Formula	Case	Theory	Remark	Hafnium 4f7/2 core-electron binding energy shift (ΔCEBE) from the same level in the substrate [eV]
hydroxylated monoclinic HfO2(-111), with 2.3 terminal OH and 2.3 bridging OH per nm²	surface Hf atom (bonded to 6 O, and to F of the adsorbate; 1.6 Å below the adsorbate-free surface's top heavy atom; one of 2 alike) beside intact adsorbed HfF4, coverage 0.76 per nm²	HSE06 ΔSCF on r2SCAN+rVV10 geometries	its lab check passed, but had no case like this; less sure for a transition metal in a compound	0.28